We ran DFT-r2SCAN on Hf₅Ge₃Si in P6₃/mcm and found that its volume is 18 Å³/atom.
We ran optB86b-vdW on Ba₂ZnAs₂S₆ in P2₁ and found that its formation energy is -1.1 eV/atom.
We ran DFT-r2SCAN on CoNiSi₄ in P4/mmm and found that its shear modulus is 89 GPa and its Young's modulus is 230 GPa.
When Ag₈Au₂Te₅Br₃₀ in P-1 is calculated with DFT-r2SCAN, the density is 4.93 g/cm³, the energy above competing phases is 20 meV/atom and the cohesive energy is 2.19 eV/atom.